Simulation summary

Task: estimate the LDA (VWN) result for Fe7NiPt8 (Cmmm) (at a pressure of 4 GPa).
Answer: DOS near EF (about ±0.4 eV) 0.967 states/eV per atom, spin polarization near EF -24.60 % and maximum local spin moment 2.828 μ_B